First-principles data

[DFT (PBEsol)] A15 Mo3Si, aluminum-on-molybdenum substitution, 1-in-24 replacement: substitution energy = 0.86 eV
[r2SCAN meta-GGA] TaVRh6 in P4/mmm, #123, hafnium-on-tantalum substitution, 1-in-4 replacement (remark: doubtful): substitution energy = -0.63 eV